crystal & space group & case & method & remark & result \\
\hline
amorphous SiO₂ with a surface Si-CH₃ density of 4.1 nm⁻² & - & etch step (*O)3Si(CH3) + HF(g) + H2O(g) → (*O)2SiF(CH3) + *OH + H2O(g) (HF breaking the Si-O back bond, with H2O as the proton's relay), at the Si atom initially coordinated to three O at 1.61, 1.64 and 1.66 Å and one C at 1.84 Å, breaking the 1.66 Å bond, 1.45 nm² supercell & rev-vdW-DF2//r2SCAN+rVV10 & not checked against measurements; a better way to the gas may need less; may include the release of crowding strain; one patch of a glass that a learned potential made; one site of one small amorphous model & desorption energy E_des of the volatile product 0.66 eV \\
β-Si3N4 & P63/m & interstitial Ti & DD-RSH-CAM & a lower state may be missing; less sure for a partly filled d or f shell; this method missed its lab check & (2+/+) thermodynamic transition level above the valence band edge 3.71 eV; (2+/+) thermodynamic transition level below the conduction band edge 3.17 eV; (+/0) thermodynamic transition level above the valence band edge 6.02 eV; (+/0) thermodynamic transition level below the conduction band edge 0.86 eV \\
an extra Cu atom in organosilicate glass (SiCOH) with one methyl group to three Si & - & Fermi level at mid-gap & r2SCAN+rVV10 on r2SCAN geometries & not checked against measurements; the glass is a bond-switching model & most stable charge state 1 e \\
free-standing (100) slab of polar orthorhombic (Pca21) Hf₀.₅Zr₀.₅O₂ with 6 cation layers & - & P ∥ c, alternating Hf/Zr planes, unpassivated & r2SCAN+rVV10 & not checked against measurements & average cation Bader charge in cation layer 1 (counted from the positive polar surface) 2.59 e; average cation Bader charge in cation layer 2 (counted from the positive polar surface) 2.66 e; average cation Bader charge in cation layer 3 (counted from the positive polar surface) 2.67 e; average cation Bader charge in cation layer 4 (counted from the positive polar surface) 2.67 e; average cation Bader charge in cation layer 5 (counted from the positive polar surface) 2.66 e; average cation Bader charge in cation layer 6 (counted from the positive polar surface) 2.59 e \\
CH₃C* adlayer on Si–Ti-terminated C54-TiSi₂(131) (cell axes a < b < c) & - & periodic surface cell of 1.11 square nanometres & rev-vdW-DF2 & - & work function Φ at 8.1 nm⁻² 3.53 eV; average net Bader charge on each adsorbate at 8.1 nm^-2 -1.62 e; work function Φ at 9.0 nm⁻² 3.57 eV; average net Bader charge on each adsorbate at 9.0 nm^-2 -1.61 e; work function Φ at 10.0 nm⁻² 3.51 eV; average net Bader charge on each adsorbate at 10.0 nm^-2 -1.63 e \\
Al(C₂H₅)₃Cl* on Al/Co-terminated CoAl(110) & - & - & optB88-vdW//rev-vdW-DF2 & the same calculation in rev-vdW-DF2 missed its lab check & E_f (vs. Al(s), CH₄(g), HCl(g), H₂(g)) 1.48 eV \\
2,2,6,6-tetramethyl-3,5-heptanedione (enol) adsorbed on bare Mo(110) & - & non-dissociative adsorption, θ = 0.65 nm⁻² & r2SCAN+rVV10 & - & net charge of the adsorbed species by Bader partitioning -1.48 e; adsorption-induced work function change -1.16 eV \\
NH₂/H-terminated AlN(101̄0) (one NH₂ on each surface Al, one H on each surface N) & - & band of the bend of NH bonded to Al and Mo (mixed with the antisymmetric Mo-O stretch of O bonded to Mo; one mode per cell) at the reacting site after the step N-H* + MoO2Cl2 → N-MoO2Cl* + HCl, slab model with a cell area of 0.9 nm² & rev-vdW-DF2 & not checked against measurements; the product may have lower forms & infrared intensity I⊥ (per cell, field perpendicular to the surface plane) 84 km/mol \\
Zr-alloyed anatase TiO₂ with 3 Zr on the Ti sublattice per 8 formula units & - & P2, one SQS relaxed to σij = 0, ideal anatase frame with a ≤ b, single domain, 0 K, constant strain & LDA & the same calculation in r2SCAN+rVV10 missed its lab check & smallest principal static dielectric constant εs,min 21.8; middle eigenvalue of ε_static 74.7; largest eigenvalue of the static dielectric tensor 103 \\
aqueous Si-Ge scission with HF as the etching species (SiH(GeH₃)(OH)-GeH₃ cluster for SiGe) & - & microsolvated by 3 extra waters, 1 mol/L etchant, associative route & PBE0-D3(BJ)/SMD//B3LYP-D4 & this method missed its lab check; the change with temperature is unreliable; ωB97M-V's barriers for Ge and SiGe are far above those from measured etch rates & log10(k_Eyring/s⁻¹) per bond at 80 °C with 1 mol/L etchant 0.9 \\
TaC & Fm3̄m & substitutional Al on the C site, rich conditions defined by equilibrium with the elemental solids or by vacancy formation energies falling to zero, other intermetallic or compound phases disregarded & PBEsol on r2SCAN geometries & not checked against measurements & solution energy of Al under Ta-rich conditions, relative to bulk Al 5.18 eV; solution energy of Al under C-rich conditions, relative to bulk Al 5.61 eV \\
electron-attachment-induced cleavage of vapor-phase CH₂FI into neutral CH₂F and the atomic iodine anion & - & - & B2GP-PLYP-D3(BJ)//ωB97X-D3(BJ) & not checked against measurements & thermodynamic energy threshold E_thr at 0 K -0.74 eV \\
dissociation of AuCl(N₂)⁺ into AuCl⁺ and N₂ in the gas phase & - & - & ωB97M-V//ωB97X-D3(BJ) & not checked against measurements & energy change on dissociation at 0 K 1.31 eV \\
interstitial H near the pseudomorphic Al₀.₅Ga₀.₅N/GaN(0001) interface & - & 5.3 Å from interface 1 on the GaN side, Ga-polar GaN(0001)/Al₀.₅Ga₀.₅N, bound to 1 N in the +1 charge state and 3 Ga in the -1 state & HSE06 & one site in one model; this method missed its lab check & isotropic HFCC (1H) of the atom with the largest spin population, charge state 0 1200.0 MHz \\
Si at the Σ13 (320)[001] symmetric tilt grain boundary in fcc Cu & - & substituting for Cu, 4.34 solute atoms per nm² & LAK + Landauer transport & the same calculation in r2SCAN missed its lab check on pure metals' clean boundaries; may not be converged & solute-induced increase in specific grain boundary resistance 0.232 fΩ m²; AR 0.352 fΩ m²; ⟨R⟩, average electron reflection probability 29.0 %; G/A (Landauer) 0.8246 ×10¹⁵ S/m² \\
Cl-covered Ag(111) at a coverage of 1.2 Cl atoms/nm², starting from the clean surface & - & removal of one surface atom as Ag(g), in-plane supercell area: 0.86 nm2 & r2SCAN+rVV10 & not checked against measurements; an upper bound & removal energy at the easiest site found, with any ligands taken from the surface 3.66 eV \\
rutile TiO2 with 5 Ge for Ti in 8 formula units & - & one quasi-random cell, stress-free & HSE06 on r2SCAN+rVV10 geometries & not checked against measurements & relative energy vs. 0.375 rutile TiO₂ + 0.625 rutile GeO₂ 74.2 meV per formula unit \\
initially bare a-InGaZnO₄ with 1.7 HBr adsorbed per nm² & - & reaction HBr(g) → HBr(surface, split or whole), in-plane supercell area: 1.16 nm2 & rev-vdW-DF2//r2SCAN+rVV10 & not checked against measurements; a rebuilt layer, which a real surface needn't reach; one patch of a glass that a learned potential made & integral reaction energy at this coverage, averaged from zero coverage -2.27 eV; average ΔE of reaction over the coverage range from 0.9 per nm² to the present coverage -2.05 eV \\
homolytic cleavage of the In–H bond in gaseous InH & - & - & B2GP-PLYP-D3(BJ)//ωB97X-D3(BJ) & not checked against measurements & BDE at 0 K 2.37 eV \\
gas-phase dissociative ionization e⁻ + SiMe2(OSiMe3)2 → CH3Si(O)(CH3)OSi(CH3)3⁺ (rearranged) + SiMe3 + 2 e⁻ & - & parent molecule: octamethyltrisiloxane & r2SCAN-D4//ωB97X-D3(BJ) & not checked against measurements & thermodynamic energy threshold E_thr at 0 K 11.50 eV \\
amorphous mixed oxide of indium, gallium and zinc in the atomic proportions 5:1:6 & - & O atom (bonded to 2 In, 1 Ga and 1 Zn; 3.01 Å from the defect) at interstitial H (charge -1; as a hydroxyl; nearest metals In at 2.6 Å, In at 2.7 Å, In at 2.7 Å, Zn at 2.8 Å and Ga at 2.9 Å) & r2SCAN & not checked against measurements; a learned potential made the glass; metals trap two of the electrons, and in HSE06 such forms are almost never as stable as charge +1; includes a lasting rearrangement of the glass; without the cell's charged background, about 0.2 eV higher per unit of positive charge; with the core hole its sign may differ & initial-state O 1s binding energy relative to the average for oxygen in the defect-free film 0.20 eV; initial-state chemical shift of the O 1s XPS binding energy from the same atom's defect-free value 0.07 eV \\
unsupported 5-cation-layer ZrO₂ (211) slab cleaved from the antipolar Pbca phase & - & 4 adsorbed H₂O per face per 91 Å² surface unit cell, indices based on a 10.1 × 5.3 × 5.1 Å unit cell & PBEsol on r2SCAN+rVV10 geometries & not checked against measurements & energy with respect to the bulk monoclinic (P21/c) phase and isolated H₂O at 0 K 116.6 meV per cation; bulk energy of the parent phase with respect to monoclinic P21/c bulk 41.0 meV per cation \\
HfO₂ & Pca2₁ & substitutional Lu on the Hf site, net magnetization 1 μB (q = 0), 0 μB (q = -1) & HSE06 & the same atoms are lower as another defect; the host itself traps this carrier about as well & (0/−) thermodynamic transition level above the valence band edge 0.58 eV; (0/−) thermodynamic transition level below the conduction band edge 5.51 eV \\
Ta & Im3̄m & free-standing (110) nanofilm (thickness 0.7 nm), slab of 3 atomic layers, ordered N adlayer (6.5 atoms/nm²) on the top surface, 300 K, transport along [11̄1̄] & PBEsol + non-self-consistent spin-orbit coupling on rescaled r2SCAN geometries & not checked against measurements & ballistic conductance normalised to width 7.69 G₀/nm; ballistic conductance per unit area 0.856 ×10¹⁵ S/m²; Sharvin conductance per unit area relative to the bulk value 0.472; (σ/τ)/(σ/τ)_bulk at equal constant τ 0.270; ballistic conductance relative to the clean film along the same crystal direction 0.610 \\